PBEsol gives the band of the Si-O stretch of OH bonded to Si (mixed with the motion of the slab's own bonds; the lower in wavenumber of 2 such; 2 modes per cell) at the reacting site after the step O-H* + SiMe3(OMe) → O-SiMe2(OMe)* + CH4 on hydroxylated α-cristobalite SiO$_2$(101) (single silanols, 4.9 OH/nm²) (1.6 nm² cell) (remark: such values missed their lab check in r2SCAN+rVV10; the product may have lower forms) a harmonic freq. (intensity-weighted avg.) of 917 cm^-1.
HSE06 at r²SCAN's lattice predicts that a nearest-neighbor H$_\text{i}$–Mg$_\text{Ga}$ pair in gallium phosphide (GaP) (charge 0, Cs symmetry, local vibrational mode: the 3rd highest of 6) (remark: the cell may be too small) has a harmonic vibrational frequency (64-site supercell, single k-point) of 505 cm^-1.
PBEsol at r²SCAN's lattice gives F on N's site next to P on N's site in wurtzite GaN in P63mc (charge +2, Cs symmetry, local vibrational mode: the 3rd highest of 4, in a phonon gap) (remark: its lab check passed, but had no case like this) a harmonic vibrational frequency (72-site supercell, single k-point) of 443 cm^-1.
PBEsol gives the band of the antisymmetric N-C stretch of CH3 bonded to N (2 modes per cell) at the reacting site after the step N-H* + Hf(NMe2)4 → N-Hf(NMe2)3* + HNMe2 on (0001)-oriented β-Si$_3$N$_4$ with 6.0 NH$_2$ and 6.0 NH surface species per nm² (1.5 nm² cell) (remark: such values missed their lab check in r2SCAN+rVV10; the product may have lower forms) a harmonic freq. (intensity-weighted avg.) of 1171 cm^-1.
r²SCAN+rVV10 gives the band of the antisymmetric Mo-F stretch of F bonded to Mo (one mode per cell) at the reacting site before the step O-MoF5* + H2O → O-MoF4(OH)* + HF (earlier: MoF6 binds at O-H and loses F as HF) on hydroxylated monoclinic HfO$_2$($\bar{1}$11) with terminal and bridging OH densities of 2.3 and 2.3 nm⁻² respectively (1.3 nm² cell) (remark: such values missed their lab check in r2SCAN+rVV10; other bonds also changed, which the equation doesn't show) an ω$_{harm}$ of 654 cm^-1 and a harmonic frequency of the deuterated isotopologue (D replacing H) of 659 cm^-1.
r²SCAN+rVV10 predicts that a gain peak (mostly the C-H stretch of CH bonded to two C and Ru; the lower in wavenumber of 2 such) in the infrared difference spectrum (after less before, reacting groups only, field normal to the surface, 20 cm-1 line width) of the step RuCp2 → Ru(C5H5)* + C5H5* on bare Ru(0001) (1.0 nm² cell) (remark: such values missed their lab check in r2SCAN+rVV10; the product may have lower forms) has an ω$_{harm}$ of 3164 cm^-1.
rev-vdW-DF2 gives the band of the wag of BH2 bonded to two Si (mixed with the antisymmetric Si-B stretch of BH2 bonded to two Si; one mode per cell) at the reacting site after the step BH3(g) + H* → BH2* + H2(g) (at a surface Si atom) on H-terminated Si(001)-(2×1) (2.4 nm² cell) (remark: other bonds also changed, which the equation doesn't show; the product may have lower forms) an ω$_{harm}$ of 750 cm^-1.
r²SCAN+rVV10 gives the band of the antisymmetric deformation of CH3 bonded to Mo and Si (mixed with the umbrella of CH3 bonded to Mo and Si; the lower in wavenumber of 2 such; one mode per cell) at the reacting site before the step Cl* + SiMe3* → SiMe3Cl (earlier: SiMe3Cl dissociates at its bond to Cl) on clean Mo(110) surface (1.1 nm² cell) (remark: such values missed their lab check in r2SCAN+rVV10) an ω$_{harm}$ of 1305 cm^-1 and a harmonic frequency of the deuterated isotopologue (D replacing H) of 942 cm^-1.
RPBE at r²SCAN's lattice gives a nearest-neighbor P$_\text{C}$–Mg$_\text{Si}$ pair in 4H-silicon carbide (4H polytype, charge 0, Cs but nearly C3v symmetry, local vibrational mode: the 3rd highest of 4, mostly of atoms other than the defect's Mg, in a phonon gap) (remark: its lab check passed, but had no case like this) a harmonic vibrational wavenumber of 705 cm^-1.
PBEsol gives the band of the skeletal bend at Mo bonded to Cl and three O (one mode per cell) at the reacting site after the step O-H* + MoO2Cl2 → O-MoO2Cl* + HCl on Si$_{0.5}$Ge$_{0.5}$(100) surface with OH on the dimer Si and H on the dimer Ge, in a zigzag pattern along each row (1.2 nm² cell) (remark: one random arrangement of the alloy; the product may have lower forms) an ω$_{harm}$ of 325 cm^-1.
r²SCAN gives a nearest-neighbor V$_\text{P}$–Si$_\text{In}$ pair in indium phosphide (InP) (charge +1, Cs symmetry, local vibrational mode: the 3rd highest of 5, in a phonon gap) (remark: its lab check passed, but had no case like this) a harmonic vibrational wavenumber of 193 cm^-1, a harmonic vibrational frequency (64-site supercell, single k-point) of 189 cm^-1 and a wavenumber ν̃ in the harmonic approximation (Si-30 replacing Si-28 on the defect's Si site) of 191 cm^-1.
rev-vdW-DF2 gives the band of the N-H stretch of NH bonded to Al and Hf (one mode per cell) at the reacting site after the step N-H* + N-Hf(NH2)3* → (N)2Hf(NH2)2* + NH3 (earlier: HfCl4 binds at N-H and loses Cl as HCl, then NH3 replaces the grafted group's Cl with NH2, releasing HCl (three times)) on AlN(10$\bar{1}$0) slab with a single H adsorbed on every top-layer N and a single NH$_2$ on every top-layer Al (0.9 nm² cell) (remark: the product may have lower forms) an ω$_{harm}$ of 3430 cm^-1.
HSE06 at r²SCAN's lattice gives a nearest-neighbor V$_\text{O}$–Si$_\text{Y}$ pair in C-type yttrium oxide (charge +2, C1 symmetry, local vibrational mode: the 3rd highest of 4, mainly a stretch of O-Si) (remark: its lab check passed, but had no case like this) a harmonic vibrational wavenumber of 767 cm^-1.
r²SCAN+rVV10 gives the band of the bend of OH bonded to two Zn (the higher in wavenumber of 2 such; one mode per cell) at the reacting site before the step O-H* + O-ZnEt* → (O)2Zn* + C2H6 (earlier: ZnEt2 binds at O-H and loses Et as C2H6) on amorphous InGaZnO$_4$ with 6.9 OH/nm² (1.2 nm² cell) (remark: such values missed their lab check in r2SCAN+rVV10; one small patch, and a learned potential made the glass) an ω$_{harm}$ of 777 cm^-1 and a harmonic frequency of the deuterated isotopologue (D replacing H) of 580 cm^-1.
PBEsol at r²SCAN's lattice predicts that a nearest-neighbor H$_\text{i}$–V$_\text{Al}$ pair in theta-alumina in C2/m (charge -2, Cs symmetry, local vibrational mode: the only one, mainly a stretch of O-H) has a harmonic vibrational frequency (100-site supercell, single k-point) of 3570 cm^-1.
PBEsol at r²SCAN's lattice predicts that a nearest-neighbor N$_\text{O}$–N$_\text{O}$ pair in rutile tin dioxide (charge +2, C1 symmetry, local vibrational mode: the only one, mainly a stretch of N-N) (remark: its lab check passed, but had no case like this) has a harmonic vibrational wavenumber of 1343 cm^-1.